wurtzite GaN, B replacing Ga next to a Ga vacancy, charge 0, spin 3/2, about C1 symmetry, nucleus: Ga with 4 N at 1.93 to 1.99 Å, 1.99 Å from the atom with the most spin / DD-PBE0 on HSE06 geometries (remark: the isotropic part lacks core polarization) / gallium-69 contact hyperfine constant -30.9 MHz / b(⁶⁹Ga) (axial hf term, A∥ = a + 2b) -0.45 MHz
CuAl (space group C2/m), jump of one host Al atom into a neighboring Al vacancy, 2.85 Å jump with fractional vector 0.19, -0.5, 0.08, from the 4i Al site whose nearest neighbor is Cu at 2.43 Å to an equivalent one, cell with β = 125° / RPBE (remark: not checked against measurements) / migration barrier 0.45 eV
clean (111) facet of Cu, reaction RuO4 → RuO3* + O* at a full inhibitor layer of butylamine (bound by BuNH2 → C4H10N* + ½ H2; 6.1 per nm²), 1.48 nm² cell, gas at 10 Pa / transition-state theory on rev-vdW-DF2//r²SCAN+rVV10 (remark: not checked against measurements; from a constrained structure, not a true saddle; the adsorbed precursor is ionized, so this holds only at about one per cell; the rate leaves out the wait in a deeper state, so may be far too fast; the top may be a constrained point on the way into the layer; with estimated vibrations) / log10 of the site-normalised net rate (s⁻¹) at 150 °C, parallel reactions not considered -13.3 / log10 of the site-normalised net rate (s⁻¹) at 250 °C, parallel reactions not considered -10.6 / log10 of the site-normalised net rate (s⁻¹) at 350 °C, parallel reactions not considered -8.8
InGaZnO4 in the amorphous phase, O atom (of a hydroxyl; neighbours Zn at 1.93 Å (which has 4 O), In at 2.08 Å (6 O); H at 0.986 Å; 0.99 Å from the defect) at interstitial H (charge +1; as a hydroxyl; nearest metals Zn at 2.5 Å, In at 2.6 Å, Ga at 3.0 Å, In at 3.0 Å and In at 3.2 Å), 1 eV broadening, energy scale calibrated to ZnO's measured peak / r²SCAN with a full core hole (remark: such values missed their lab check; a learned potential made the glass; includes a lasting rearrangement of the glass) / oxygen K-edge XAS onset (0.25 Mb cross-section threshold) 533.20 eV / O K-edge absorption centroid position in the 528–548 eV window 539.46 eV / position of the only O K-edge absorption peak 538.9 eV
HCN_ad → CN_ad + H_ad on IrSi (011) (Si-terminated, axes b < a < c) / RPBE//rev-vdW-DF2 (remark: not checked against measurements) / ΔEr (each adsorbed species calculated separately) 0.10 eV
monoclinic HfO2 (space group P2_1/c), Ta replacing Hf, charge 0, spin 1/2, about C1 symmetry, nucleus: Ta with 7 O at 2.01 to 2.22 Å, part of the defect and with the most spin / r²SCAN on HSE06 geometries / local spin population from Voronoi analysis 0.649 electrons
gas-phase ion-pair formation e⁻ + RuMeF → RuF⁺ + CH3⁻ + e⁻ / B2GP-PLYP-D3(BJ)//ωB97X-D3(BJ) (remark: not checked against measurements) / thermochemical onset at 0 K 10.73 eV
clean (110) facet of W, reaction Hf(MeCp)2Me(OMe) → C14H19HfO* + H* (by C-H scission; Hf(MeCp)2Me(OMe) = methoxo(methyl)bis(methylcyclopentadienyl)hafnium) at a full inhibitor layer of butanal (bound by butanal → C4H7O* + ½ H2; 4.0 per nm²), 1.48 nm² cell, gas at 10 Pa / transition-state theory on rev-vdW-DF2//r²SCAN+rVV10 (remark: not checked against measurements; with estimated vibrations) / Arrhenius activation energy of the surface reaction starting from the adsorbed state at 250 °C 1.71 eV / log k (base 10, k in s⁻¹) for the surface reaction from the adsorbed state at 250 °C -5.8 / log10 of the probability of reaction per gas-surface collision at 250 °C -19.7
alpha-Al2O3 (space group R-3c), interstitial C atom, net spin 1 μB at charge +1 and 0 μB at charge 0, in a metastable form at charge +1 / DD-r²SCAN (remark: one charge is never the lowest (negative U); a lower electronic state was found; such values missed their lab check) / vertical emission energy for radiative capture of an electron by the defect in charge state +1 3.75 eV / E_abs for electron photoemission to the conduction band from q = 0 (vertical) 6.90 eV / vertical emission energy for radiative capture of a hole by the defect in charge state 0 3.25 eV / vertical photoionization energy for hole emission from charge state +1 6.40 eV
NH2-functionalized Si(100)-(2×1) with one NH2/H pair on each dimer, identically oriented throughout the row, reaction N-H* + Zr(NMe2)4 → N-Zr(NMe2)3* + HNMe2 (first ligand exchange), 1.18 nm² cell / HSE06-D3(BJ)//r²SCAN+rVV10 (remark: its k-points omit Γ, so the gap may be too wide) / calculated initial band gap Eg of the thin slab with its surface states 1.96 eV / energy of the slab's highest occupied state with respect to vacuum prior to reaction -4.82 eV / pre-reaction slab LUMO (vs. vacuum) -2.85 eV / calculated electronic gap of the thin slab model with its surface states in the TS structure 1.98 eV / calculated gap between the highest occupied and lowest unoccupied levels of the reacted thin slab (surface states included, any gaseous product removed) 1.97 eV / vacuum-referenced highest occupied level of the reacted slab once any volatile product has desorbed -4.38 eV
gaseous Ir(MeCp)(chd), name: (1,3-cyclohexadiene)(methylcyclopentadienyl)iridium / r²SCAN-D4//ωB97X-D3(BJ) (remark: not checked against measurements; the ion is at best metastable) / AEA (anion rearranges) -0.70 eV / vertical detachment energy of the rearranged negative ion 1.24 eV
Ni/Si-terminated NiSi(111) with one Si atom 2.5 Å below the surface replaced by W, axes b < a < c / BEEF-vdW on rescaled rev-vdW-DF2 geometries (remark: the same calculation in rev-vdW-DF2 missed its lab check on pure metals; a whole plane shifted sideways, so it may depend on the slab's size) / substitutional energy of W at the Si site (μ_W and μ_Si from the pure solids) 2.27 eV / segregation energy relative to the equivalent site 4.9 Å below the surface (negative if this site is favored) -0.56 eV
gaseous AuCl(CO), name: carbonylchlorogold / ωB97M-V without VV10//ωB97X-D3(BJ) / total dipole moment 4.34 D
the reaction Ti(C6H6)(NH3)* → Ti(NH3)* + C6H6* on N/Ti-terminated TiN(100) / rev-vdW-DF2 (remark: this method puts whole depositions too far uphill) / ΔEr (each adsorbed species calculated separately) 1.55 eV
gaseous CoCl2, name: cobalt dichloride / ωB97X-D3(BJ) / Hirshfeld atomic charge of Co 0.44 e / charge on each chlorine atom by Hirshfeld partitioning -0.22 e / unpaired spin population on cobalt from Hirshfeld analysis 2.68 / Hirshfeld atomic spin population of each Cl 0.16
interstitial hydrogen in amorphous indium gallium zinc oxide (In:Ga:Zn = 2:1:3), mean over O sites bonded to 4 Zn / r2SCAN (remark: a learned potential made the glass; not checked against measurements) / ΔE_site relative to the average oxygen site (charge +1) -0.13 eV
tetragonal P42/nmc ZrO2 with Sc and Nb substituting 12.5% and 12.5% of the cations, respectively, stress-free, one quasi-random Zr24Sc4Nb4O64 cell / HSE06 (remark: not checked against measurements) / average high-frequency dielectric constant ε∞ 4.76
FeF(CO)4⁺ → Fe(CO)4⁺ + F (gas phase) / ωB97M-V//ωB97X-D3(BJ) (remark: not checked against measurements; far from the other functionals; a ground state's spin is unsure) / reaction energy for dissociation at 0 K 3.49 eV
α-cristobalite SiO2(101) with 4.9 Q3 silanols (single Si-OH) per nm², reaction O-WF5* + GeH4 → O-WHF4* + GeH3F (ligand swap with a co-reactant; following O-H* + WF6 → O-WF5* + HF; the grafted W is bonded to one O of the surface), 1.63 nm² cell / HSE06-D3(BJ)//r²SCAN+rVV10 (remark: not checked against measurements) / adsorption energy before reaction (negative if bound) -0.32 eV / E_rxn (separated products vs. separated reactants) 1.18 eV / reaction energy from separated reactants to separated products, best site found 1.19 eV / E(adsorbed products) − E(separated reactants), before desorption 0.49 eV / energy cost of desorbing the gaseous product from the surface 0.69 eV
gaseous Te(NMe2)⁺, singlet, cation of: (dimethylamido)tellurium / PBE0-D3(BJ)//ωB97X-D3(BJ) / singlet–triplet splitting ΔEST (triplet minus singlet, no ZPE) 0.09 eV
the gas-phase dissociation Ti(NMe2)3⁻ → Ti(NMe2)2⁻ + NMe2 / ωB97M-V//ωB97X-D3(BJ) (remark: not checked against measurements; a ground state's spin is unsure) / reaction energy for dissociation at 0 K 3.21 eV
nickel silicide (Ni2Si) (space group Pnma), (110) face, outer planes as cut: Ni/Ni/Ni/Ni at depths of 0.0/0.4/0.6/1.0 Å, axes: 5.0 × 3.7 × 7.0 Å / RPBE//rev-vdW-DF2 (remark: not checked against measurements) / surface energy γ (at mid-range chemical potentials) 2.07 J m-2
Mo (space group Im-3m), germanium replacing molybdenum at the pure edge (1/2)⟨111⟩ dislocation, Burgers vector 1/2⟨111⟩, line along ⟨112⟩, glide plane (110), one defect per 7.7 Å of line / PBEsol / bulk value of the shortest Ge bond length 2.73 angstrom / Löwdin partial charge of Ge in bulk material -0.47 e
HfF4 bulk phase (space group C2/c), etch reaction HfF4(s) + 2 Hhfac(g) → HfF2(hfac)2(g) + 2 HF(g) / HSE06-D3(BJ)//r²SCAN+rVV10 (remark: only r2SCAN+rVV10 has a lab check's verdict) / overall reaction energy, normalised to the number of atoms removed 1.94 eV